Calculated properties

Ru at the fcc Cu Σ13 (510)[001] symmetric tilt boundary, 1 solute atom per 0.98 nm²
functional: DFT-PBEsol
remark: only its sign in r2SCAN was checked against measurements
Rice-Wang change in work of separation per solute atom, solute left in its as-cleaved position (negative if embrittling): 0.93 eV

MoSi2 (C11b), (114)[1-10] symmetric tilt GB, S on Si site, 1 solute atom per 0.81 nm²
functional: RPBE
remark: not checked against measurements; the fracture surfaces are metastable
Rice-Wang change in work of separation per solute atom, solute left in its as-cleaved position (negative if embrittling): -1.40 eV

Cl at the Mo(110)/TiN(111) coincidence interface with Ti-terminated TiN, 1 solute per 0.98 nm², 14:13 surface unit cell match, twist angle 0.8°, TiN strain 0.2% and -2.7%
functional: RPBE
remark: the same calculation in r2SCAN missed its lab check; an idealized interface, with no sites tried inside the TiN
Rice-Wang change in work of separation per solute atom, solute on the Mo fracture surface (negative if embrittling): -4.54 eV

cobalt at the coincidence-lattice interface of rhodium (111) with the titanium-terminated (111) face of TiN, 1 solute per 1.00 nm², 16:13 surface unit cell match, twist angle 13.9°, TiN strain -0.4% and -0.4%
functional: DFT-PBEsol
remark: the same calculation in r2SCAN missed its lab check; an idealized interface, with no sites tried inside the TiN; the conductor would break within itself first
solute-induced change in the work of separation per solute atom in the Rice-Wang model, solute on the TiN side after fracture (negative = embrittling): 0.55 eV

Cl replacing Al at the coincidence interface between Al3Sc(111) and Ti(0001), 0.87 nm² of interface per solute atom, supercell with 1:4 surface cells, rotation angle 0°, in-plane strains in Ti of -1.6% and -1.6%
functional: DFT-PBEsol
remark: the same calculation in r2SCAN missed its lab check; an idealized interface, with no sites tried inside the Ti; the conductor would break within itself first
Rice-Wang change in work of separation per solute atom, solute on the Ti fracture surface (negative if embrittling): -2.39 eV

S on the W site at the coincidence interface between tetragonal WSi2(110) and Ti-terminated TiN(111), 1 solute per 0.71 nm², 4:9 surface unit cell match, twist angle 0.2°, TiN strain 1.2% and 0.4%
functional: RPBE
remark: the same calculation in r2SCAN missed its lab check; an idealized interface, with no sites tried inside the TiN; the conductor would break within itself first
solute-induced change in the work of separation per solute atom in the Rice-Wang model, solute on the WSi2 side after fracture (negative = embrittling): -3.10 eV

substitutional C on the Si site at the Si-terminated CoSi2(111)/Ta-terminated WC-type TaN(0001) coincidence interface, 1 solute per 0.86 nm², 7:12 surface unit cell match, twist angle 10.9°, TaN strain -2.2% and -2.2%
functional: DFT (r2SCAN)
remark: this method missed its lab check; an idealized interface, with no sites tried inside the TaN; the conductor would break within itself first
solute-induced change in the work of separation per solute atom in the Rice-Wang model, solute on the TaN side after fracture (negative = embrittling): 0.55 eV
change in Griffith work of interfacial separation due to the solute, per unit area, solute on the TaN free surface after cleavage: 0.10 J m⁻²

Al-doped Σ13 (510)[001] symmetric tilt grain boundary in bcc Mo, 1 solute atom per 0.76 nm²
functional: DFT-PBEsol
remark: only its sign in r2SCAN was checked against measurements
solute-induced change in the work of separation per solute atom in the Rice-Wang model, lowest-energy site on either fracture surface (negative = embrittling): -1.00 eV

Co→Al substitution (Co in place of Al) at the Σ3 (111)[1-10] symmetric tilt GB in CsCl-structure RhAl, 1 solute atom per 0.61 nm²
functional: DFT-PBEsol
remark: not checked against measurements; the fracture surfaces are metastable
Rice-Wang change in work of separation per solute atom, solute left in its as-cleaved position (negative if embrittling): 0.62 eV

cobalt at the coincidence-lattice interface of copper (111) with the titanium-terminated (111) face of TiN, 1 solute per 0.66 nm², 4:3 surface unit cell match, twist angle 30°, TiN strain -2.4% and -2.4%
functional: RPBE
remark: the same calculation in r2SCAN missed its lab check; an idealized interface, with no sites tried inside the TiN; the conductor would break within itself first
solute-induced change in the work of separation per solute atom in the Rice-Wang model, solute on the TiN side after fracture (negative = embrittling): 0.24 eV

S solute at the (11-23)[1-100] symmetrical tilt grain boundary in hcp Ru, 1 solute atom per 0.83 nm²
functional: RPBE
remark: only its sign in r2SCAN was checked against measurements
solute-induced change in the work of separation per solute atom in the Rice-Wang model, lowest-energy site on either fracture surface (negative = embrittling): -2.80 eV

S substituting for Al at the coincidence interface of Al3Sc(111) with Ta-terminated WC-type TaN(0001), one solute atom per 0.87 nm², matched at 1:4 surface cells, rotated by 0°, TaN strained by -1.6% and -1.6%
functional: RPBE
remark: the same calculation in r2SCAN missed its lab check; an idealized interface, with no sites tried inside the TaN; the conductor would break within itself first
solute-induced change in the work of separation per solute atom in the Rice-Wang model, solute on the Al3Sc side after fracture (negative = embrittling): -1.41 eV